DFT results

La on Hf's site in a stack of orthorhombic Hf0.5Zr0.5O2 between TiN(111) electrodes with 5.6 more O per nm², 2.8 Å from the electrode's outer plane at interface 1, at a site bonded to 7 O, 6.3×10¹³ per cm² by PBEsol (remark: one site in one model) => defect-to-electrode electron transfer (Bader charge analysis) -0.35, Bader charge on La 1.92 e